Task: estimate the HSE result for the (11-20) surface of CsKNa2Te2 [P-3m1] (10.7 Å film).
Answer: calculated smallest direct gap 2.464 eV